{"formula": "gaseous CrF4⁻", "case": "quartet, anion of: chromium tetrafluoride", "xc": "ωB97X-D3(BJ)", "Hirshfeld charge on the Cr atom [e]": 0.61, "least positive Hirshfeld charge on one F atom [e]": -0.43, "most positive Hirshfeld charge on one F atom [e]": -0.38, "Hirshfeld spin population on the Cr atom": 2.73, "lowest Hirshfeld spin population on one F atom": 0.06, "highest Hirshfeld spin population on one F atom": 0.08}
{"formula": "RhAl", "sg": "#221", "case": "interstitial N (Nᵢ), under 1 bar of N2, if no compound forms", "xc": "DFT-r2SCAN", "remark": "not checked against measurements", "log10 of the solubility in N atoms per host atom (100 °C)": -44.1, "log10 of the solubility in N atoms per host atom (400 °C)": -26.2, "log10 of the solubility in N atoms per host atom (800 °C)": -17.8}
{"formula": "Y₅Si₃", "sg": "#193", "case": "r2SCAN structure", "xc": "DFT-r2SCAN", "product ρλ of resistivity and mean free path (constant mean free path, along a) [×10⁻¹⁶ Ω m²]": 47.2, "product ρλ of resistivity and mean free path (constant mean free path, along c) [×10⁻¹⁶ Ω m²]": 33.6, "product ρλ of resistivity and mean free path (constant mean free path, from the conductivity's mean over directions) [×10⁻¹⁶ Ω m²]": 41.6}
{"formula": "a-In–Ga–Zn–O with cation ratio In:Ga:Zn = 1:1:4", "case": "Zn atom (bonded to 4 O at 1.94 to 2.15 Å), defect-free, quenched sample 4", "xc": "DFT-r2SCAN", "remark": "such values missed their lab check; a learned potential made the glass; the sign means little, as η is near 1", "quadrupole coupling C_Q of ⁶⁷Zn [MHz]": -22.8, "field-gradient asymmetry η": 0.99}
{"formula": "layered hexagonal (held flat) GaN with Sc on 37.5% of the cation sites", "case": "stress-free, one quasi-random Ga30Sc18N48 cell", "xc": "r²SCAN+rVV10", "volume per cation site [Å³]": 23.60, "c/a ratio": 1.306}
{"formula": "amorphous Al₂O₃ with 7.2×10¹⁴ OH/cm²", "case": "reaction HfCp2Me2 → Hf(C5H5)2Me* + Me* (HfCp2Me2 = bis(cyclopentadienyl)dimethylhafnium), 1.11 nm² cell", "xc": "r²SCAN+rVV10", "remark": "one patch of a glass that a learned potential made; other bonds change too; the slab has a lower form", "Hf-O distance at the transition state (a bond that the reaction forms) [Å]": 2.32, "C-Al distance at the transition state (a bond that the reaction forms) [Å]": 2.20, "Hf-C distance at the transition state (a bond that the reaction breaks) [Å]": 2.54, "lower bound on the transition state's imaginary frequency [cm-1]": 532}
{"formula": "InGaZnO₄ (amorphous)", "case": "O atom (bonded to 1 In and 3 Zn at 1.98 to 2.21 Å), defect-free, quenched sample 5", "xc": "LAK on r²SCAN geometries", "remark": "such values missed their lab check; a learned potential made the glass", "quadrupole coupling C_Q of ¹⁷O [MHz]": 3.80}
{"formula": "ferroelectric orthorhombic HfO₂", "case": "interstitial Si (Siᵢ)", "xc": "G0W0 from r²SCAN + r²SCAN relaxation energies", "remark": "a lower state may be missing; the host's gap may be too narrow; not converged with the cell's size; not checked against measurements", "transition level above valence band (0/-2) [eV]": 5.06, "transition level above valence band (-2/-4) [eV]": 5.38}
{"formula": "gaseous PHCl", "case": "name: chlorohydridophosphorus", "xc": "ωB97M-V without VV10//ωB97X-D3(BJ)", "remark": "not checked against measurements", "mean static electronic polarizability [Å³]": 6.25}
{"formula": "W (110), bare", "case": "reaction Hf(NEtMe)4 → Hf(NEtMe)3* + NEtMe* (Hf(NEtMe)4 = tetrakis(ethylmethylamido)hafnium) at a full inhibitor layer of 3-hexyne (bound by hexyne → C6H9* + ½ H2; 3.4 per nm²), less one molecule per cell,, 1.48 nm² cell", "xc": "rev-vdW-DF2//r²SCAN+rVV10", "remark": "not checked against measurements; from a constrained structure, not a true saddle", "transition-state energy (relative to the separated reactants) [eV]": 4.14, "activation barrier (from the adsorbed state) [eV]": 4.98, "shift of the transition-state energy by the inhibitor (inhibited less uninhibited surface, each at its best site) [eV]": 6.84}
{"formula": "F-43m SiGe host with indium incorporated at 3.12% of the silicon lattice positions (7.3×10²⁰ cm⁻³)", "case": "ordered alloy, periodic array of neutral dopants, at the undoped r2SCAN lattice, no spin-orbit coupling", "xc": "LAK on r²SCAN geometries", "remark": "not checked against measurements", "band velocity relative to the undoped band's (corrected for the array's band folding, at the Fermi surface)": 0.96, "spectral weight kept by the unfolded band (at the Fermi surface) [%]": 74, "share of the band on In (at the Fermi surface) [%]": 8.4, "share of the band on the replaced atom before doping (at the Fermi surface) [%]": 1.3}
{"formula": "interstitially incorporated Tl in amorphous Si₃N₄", "case": "charge +3, mean over cells' lowest sites", "xc": "DFT-r2SCAN", "remark": "a learned potential made the glass; charge or spin leaves the guest in some cells; the guest binds to a flaw of the glass in some cells", "Bader charge of Tl [e]": 1.15, "net spin moment [μB]": 0}
{"formula": "a-In–Ga–Zn–O with cation ratio In:Ga:Zn = 1:2:1", "case": "Zn atom (bonded to 4 O; 3.18 Å from the defect) at interstitial H (charge -1; as a hydroxyl; nearest metals Ga at 2.5 Å, Ga at 2.6 Å, Ga at 2.9 Å, Ga at 3.0 Å and Zn at 3.2 Å)", "xc": "LAK on r²SCAN geometries", "remark": "such values missed their lab check; a learned potential made the glass; metals trap two of the electrons, and in HSE06 such forms are almost never as stable as charge +1", "quadrupole coupling C_Q of ⁶⁷Zn [MHz]": -13.7}
{"formula": "w-ZnO:Be with Be at 25% of cation sites", "case": "(0001) film at +2% biaxial strain, one quasi-random Zn36Be12O48 cell, single domain", "xc": "DFT (LDA)", "remark": "not checked against measurements", "piezoelectric constant e33 [C/m²]": 1.51, "piezoelectric constant e31 [C/m²]": -0.45, "piezoelectric constant e15 [C/m²]": -0.36, "piezoelectric constant e31,f of a clamped film [C/m²]": -1.19}
{"formula": "methylated amorphous SiO2 (a model of SiOCH), with 2.8 Si-CH3 and 1.4 OH per nm²", "case": "reaction OH* + toluidine → C7H8N* + H2O (toluidine = p-toluidine), 1.45 nm² cell", "xc": "rev-vdW-DF2//r²SCAN+rVV10", "remark": "r2SCAN+rVV10 missed its lab check on barriers; one patch of a glass that a learned potential made; the slab may have a lower form", "activation barrier (from the adsorbed state) [eV]": 1.91, "transition-state energy (relative to the separated reactants) [eV]": 0.91}
{"formula": "slab model of the monoclinic ZrO₂ (111) surface (P21/c, free-standing, 5 cation layers)", "case": "with 6 H2O taken up on each face per 49 Å² cell", "xc": "r²SCAN+rVV10", "remark": "not checked against measurements; some molecules are loosely bound and turn easily; sensitive to the arrangement of H", "magnitude of the difference between its faces' vacuum levels [eV]": 0.01, "change in ionisation energy from the bare film (from the bulk band edge, mean of both faces) [eV]": -1.02}
{"formula": "free pair of neutral helium and thallium atoms", "case": "lowest electronic state found, head-on collision, by centre-of-mass energy", "xc": "scalar-relativistic Hartree-Fock", "remark": "not checked against measurements", "distance of closest approach (at 300 eV) [Å]": 0.4907, "distance of closest approach (at 1000 eV) [Å]": 0.3107, "distance of closest approach (at 3000 eV) [Å]": 0.1883}
{"formula": "4H-SiC", "sg": "#186", "case": "substitutional O impurity at the C site (O_C), 4H polytype, hexagonal (h) C site, charge +2, no free-carrier scattering, 1e20 defects/cm³, averaged over directions", "xc": "HSE06 (partly with r²SCAN force constants) + T-matrix and Boltzmann transport", "remark": "the same calculation in r2SCAN missed its lab check on dopants that give free carriers; the defect's scattering is probably a little low", "lattice thermal conductivity at 200 K [W/(m K)]": 458, "lattice thermal conductivity at 400 K [W/(m K)]": 185, "lattice thermal conductivity at 600 K [W/(m K)]": 121}
{"formula": "Si substituting for Al at the (112)[1-10] symmetric tilt grain boundary in θ-CuAl2", "case": "1.21 solute atoms per nm²", "xc": "PBEsol + Landauer transport", "remark": "the same calculation in r2SCAN missed its lab check on pure metals' clean boundaries; may include another fault beside the boundary; a lower structure may exist; may not be converged", "specific resistance added to the clean boundary's [fΩ m²]": 0.048, "specific resistance [fΩ m²]": 0.564, "mean electron reflection probability [%]": 36.7, "Landauer conductance per area [×10¹⁵ S/m²]": 0.6507}
{"formula": "amorphous In-Ga oxide (In:Ga = 1:2)", "case": "Ga atom (neighbours O at 1.81, 1.85, 1.89 and 1.92 Å; nearest metal Ga at 3.08 Å; 2.67 Å from the defect) at interstitial H (charge +1; as a hydroxyl; nearest metals Ga at 2.5 Å, Ga at 2.6 Å, In at 2.7 Å, Ga at 2.7 Å and In at 2.9 Å)", "xc": "HSE06 ΔSCF on r²SCAN geometries", "remark": "not checked against measurements; a learned potential made the glass; includes a lasting rearrangement of the glass; without the cell's charged background, about 0.2 eV higher per unit of positive charge", "core-level Ga 2p binding-energy shift (relative to its element's mean in the defect-free film) [eV]": 0.38}
{"formula": "diamond cubic Si", "case": "Zn–Ga complex (Zn_Si–Ga_Si), charge 0, spin 1/2, about Cs symmetry, nucleus: Si with 1 Zn at 2.32 Å and 3 Si at 2.33 to 2.36 Å, 4.06 Å from the atom with the most spin", "xc": "DFT-HSE06", "remark": "probably depends on the cell's size; rough, as it's sensitive to the k-mesh; the isotropic part lacks core polarization", "principal ²⁹Si hyperfine value (smallest in size) [MHz]": 11.3, "principal ²⁹Si hyperfine value (middle in size) [MHz]": 14.5, "principal ²⁹Si hyperfine value (largest in size) [MHz]": 16.7}
{"formula": "gas-phase reaction [Y(OSiMe3)3]2 → 2 Y(OSiMe3)3", "xc": "a collision-limit estimate on r²SCAN-D4//PBE0-D3(BJ)", "remark": "not checked against measurements", "log10 of an upper bound on the high-pressure rate constant in s⁻¹ (200 °C)": -7.1, "log10 of an upper bound on the high-pressure rate constant in s⁻¹ (300 °C)": -1.2, "log10 of an upper bound on the high-pressure rate constant in s⁻¹ (400 °C)": 2.9}
{"formula": "a-In–Ga–Zn–O with cation ratio In:Ga:Zn = 3:1:2", "case": "O atom (bonded to 1 In and 2 Zn at 1.93 to 2.05 Å), defect-free, quenched sample 6", "xc": "HSE06 on r²SCAN geometries", "remark": "such values missed their lab check; a learned potential made the glass", "quadrupole coupling C_Q of ¹⁷O [MHz]": 3.12}
{"formula": "tetragonal (P42/nmc) phase of ZrO₂ doped with In on 6.25% of cation sites, with 1.56% of the O sites vacant for charge compensation", "case": "stress-free, one quasi-random Zr30In2O63 cell", "xc": "DFT-HSE06", "remark": "not checked against measurements", "theoretical band gap (counting any defect levels) [eV]": 5.23}